Calculated properties

| Compound | Case | Theory | Remark | Result |
|---|---|---|---|---|
| CH3NH(ads) → CH2NH(ads) + H(ads) on the Cu(111) surface | - | r²SCAN+rVV10//rev-vdW-DF2 | not checked against measurements | reaction energy (each species adsorbed separately) 0.45 eV |
| pseudomorphic Pd overlayer on Zn(0001) | 2 monolayers | r²SCAN+rVV10 | - | work function 5.55 eV; shortest distance from the first layer to substrate Zn 2.62 Å; Bader charge per atom of the first layer -0.13 e; magnitude of the top layer's Hirshfeld spin moment per atom 0.00 μB; top layer's d-band centre relative to the Fermi level -2.05 eV |
| AlN(0001) with a mixed 3:1 NH2:NH3 termination covering all outermost Al atoms | etch step *Al + *NH2 + HF(g) + NH3(g) → *Al-F + NH3(g) + NH3(g) (HF turning NH2 into NH3, with NH3 as the proton's relay), 1.00 nm² cell | rev-vdW-DF2//r²SCAN+rVV10 | not checked against measurements; includes a rearrangement after desorption; the polar slab has an unscreened field | desorption energy of both gaseous products -2.02 eV |
| ruthenium–iridium neutral-atom pair in isolation | lowest electronic state found, classical scattering by the repulsive part of the potential, by centre-of-mass energy | scalar-relativistic r²SCAN | not checked against measurements | momentum-transfer cross section (at 100 eV) 4.82 Å²; momentum-transfer cross section (at 300 eV) 3.32 Å²; momentum-transfer cross section (at 1000 eV) 2.00 Å²; momentum-transfer cross section (at 3000 eV) 1.13 Å² |
| amorphous InGaZnO4 (cooled at 270 K/ps) | O atom (bonded to 2 In and 1 Ga; 2.82 Å from the defect) at an O vacancy holding one H (charge -1; as H on metal; the missing O was bonded to 2 In, 1 Ga and 1 Zn; nearest metals Ga at 1.8 Å, Zn at 1.9 Å, In at 2.3 Å, In at 3.5 Å and In at 3.6 Å) | HSE06 on r²SCAN geometries | such values missed their lab check; a learned potential made the glass; metals trap two of the electrons, and in HSE06 such forms are almost never as stable as charge +1; includes a lasting rearrangement of the glass | quadrupole coupling C_Q of ¹⁷O 5.88 MHz |
| gas-phase reaction GaMe2(nPr) → GaMe2 + nPr | - | ωB97M-V//PBE0-D3(BJ) | not checked against measurements | bond dissociation enthalpy at 298 K 299.7 kJ/mol; Gibbs energy of reaction at 298 K and 1 bar 246 kJ/mol; Gibbs energy of reaction at 500 K and 1 bar 209 kJ/mol; Gibbs energy of reaction at 700 K and 1 bar 171 kJ/mol |
| adsorbed CCHCHCHC on Ru(10-11) | - | rev-vdW-DF2 | - | shortest bond from adsorbate C to surface Ru 2.00 Å; longest C-C bond length within the adsorbate 1.45 Å; longest C-H bond length within the adsorbate 1.10 Å |
| sulfur–bismuth neutral-atom pair in isolation | lowest electronic state found, spin-unrestricted | scalar-relativistic r²SCAN | - | expectation value of S² (0.7 Å apart) 0.76; expectation value of S² (0.8 Å apart) 0.76; expectation value of S² (0.9 Å apart) 0.76; expectation value of S² (1 Å apart) 0.76; expectation value of S² (1.1 Å apart) 0.76; expectation value of S² (1.2 Å apart) 0.76 |
| α-cristobalite SiO2(101) surface with 4.9 single silanol groups per nm² | C atom (in C10H11HfO; bonded to H, 2 C and Hf; one of 10 alike) of the adsorbed product of the step O-Hf(C5H5)2Cl* + H2O → O-Hf(C5H5)2(OH)* + HCl (earlier: HfCp2Cl2 binds at O-H and loses Cl as HCl), coverage 0.61 per nm² | PBEsol ΔSCF on r²SCAN+rVV10 geometries | not checked against measurements; the product may have lower forms | core-level C 1s binding-energy shift (relative to C bonded to H, 2 C and Hf in gaseous HfCp2Cl2) -0.26 eV |
| hexagonal close-packed Re | r2SCAN structure | r²SCAN+SOC | the lattice has imaginary phonons at 295 K in one or more functionals | mean Fermi velocity 6.38 ×10⁵ m/s |
| the gas-phase reaction InMe2(StBu) → InMe2 + StBu | - | a collision-limit estimate on r²SCAN-D4//PBE0-D3(BJ) | not checked against measurements | log10 of an upper bound on the high-pressure rate constant in s⁻¹ (200 °C) -13.7; log10 of an upper bound on the high-pressure rate constant in s⁻¹ (300 °C) -7.9; log10 of an upper bound on the high-pressure rate constant in s⁻¹ (400 °C) -3.8 |
| gas-phase dissociation AuMe2⁺ → AuMe⁺ + CH3 | - | ωB97M-V//ωB97X-D3(BJ) | not checked against measurements | dissociation energy at 0 K 2.89 eV |
| cesium–lutetium neutral-atom pair in isolation | lowest electronic state found, the interaction energy over the bare nuclei's repulsion | scalar-relativistic r²SCAN | not checked against measurements | screening function (1.5 Å apart) 0.00119; screening function (1.6 Å apart) 0.000900; screening function (1.8 Å apart) 0.000516; screening function (2 Å apart) 0.000292; screening function (2.2 Å apart) 0.000160; screening function (2.4 Å apart) 8.26e-05 |
| wurtzite AlN doped with 33.3% Er on the cation sites | stress-free, one quasi-random Al32Er16N48 cell | GGA-PBEsol | the same calculation in r2SCAN+rVV10 missed its lab check | electromechanical coupling kt² 15.8 % |
| amorphous In-Ga-Zn oxide (In:Ga:Zn = 1:1:2) | O atom (bonded to 1 In and 2 Zn; 2.76 Å from the defect) at interstitial H (charge +1; as a hydroxyl; nearest metals Zn at 2.3 Å, Zn at 2.6 Å, Zn at 2.6 Å, In at 2.7 Å and In at 2.8 Å) | HSE06 on r²SCAN geometries | such values missed their lab check; a learned potential made the glass | quadrupole coupling C_Q of ¹⁷O 5.69 MHz |
| substrate-free Hf0.5Zr0.5O2 film with a thickness of 8 cation layers, cut parallel to the (011) plane of the polar Pca21 crystal | polar axis c, Hf and Zr in alternate planes, with 1 × (O replaced by 2 Cl) on each face per 37 Å² cell, faces named by its polarization as cut | r²SCAN+rVV10 | not checked against measurements; the film left that phase as it relaxed, and what it became depends on the search | excess stress per face along the cell's 5.25 Å edge (positive if tensile) 1.04 N/m; excess stress per face perpendicular to the cell's 5.25 Å edge (positive if tensile) 1.37 N/m; magnitude of the shear excess stress per face along the cell's 5.25 Å edge 0.34 N/m |